compound, case, theory, remark, reaction barrier referenced to the separately adsorbed reactants [eV]
reaction Rh(acac)(cod)* + O* → Rh(cyclo[CCH2CH2CHCHCH2CH2CH])(acac)* + OH* on Rh(100), "acac: acetylacetonate, cod: 1,5-cyclooctadiene", rev-vdW-DF2, this method missed its lab check, 0.46
elementary step *Al(CH3)3I + *MoO2I → *Al(CH3)2I + *MoO2(CH3)I on the Mo(111) surface, -, RPBE//rev-vdW-DF2, "a pose with a barely broken bond is lower; the path may rise further; only an estimate, as no saddle converged", 1.22
reaction Al(CH3CH(CH2)CH3)3Cl* + ZrCpCl2* → Al(CH3CH(CH2)CH3)2Cl* + Zr(CH3CH(CH2)CH3)CpCl2* on Al-terminated D023-ZrAl3(110), -, RPBE//rev-vdW-DF2, -, 2.02